Within r2SCAN molecular dynamics, the recoil ejection of HfS3 from the surface of initially bare monoclinic HfO2(-111), then modified (O replaced by S: 5.3 per nm²) (kick along the outward normal to the group HfS3 as a whole with ligands that it shared with its neighbours, which has 3 Hf-O and 5 S-Hf bonds to the surface and whose Hf lies 1.44 Å below the highest atom, 1.31 nm² cell at 0 K, one trajectory after a recoil of 17.5 eV, the departing fragment being the kicked atoms with any ligands that hung on them, less any that have broken away) is found to have a magnetic moment within the departing fragment's atomic spheres (at 176.72 fs) of 0.00 μB, a magnetic moment within the departing fragment's atomic spheres (at 194.71 fs) of 0.00 μB, a magnetic moment within the departing fragment's atomic spheres (at 223.99 fs) of 0.00 μB and a magnetic moment within the departing fragment's atomic spheres (at 271.9 fs) of 0.00 μB.